First-principles data

We ran PET-OMAD-S (machine-learned potential) on ZrAl (P4/mmm) (remark: doubtful: the cell and its end members may not have kept one structure) and found that its mixing energy relative to Zr and Al in the Fm$\bar{3}$m structure is -482.6 meV atom⁻¹.